Q: What does PET-MAD-S 1.6 (machine-learned potential) give for a Cl substitutional on Br in Fr2LaAgBr6 (Fm-3m) (1 in 18)?
A: The substitution energy is -0.40 eV.

Task: estimate the DFT (r2SCAN) result for a Sn substitutional on Cr (next to 2 Cr and 6 V) in V3Cr3Mn2 (Pmmm) (1 in 12).
Answer: substitution energy 1.19 eV

Task: estimate the rMS-RPBEl result for a Pb substitutional on Ti in TiAl2 (C2/m) (1 in 18) (remark: doubtful: it includes the strain energy of another functional's geometry).
Answer: substitution energy 3.28 eV

Q: What does SG4 give for Te substituting for Se (site 2 of 2) in Ti3S4Se2 (P3m1) (1 in 8) (remark: doubtful: it includes the strain energy of another functional's geometry)?
A: The substitution energy is 0.59 eV.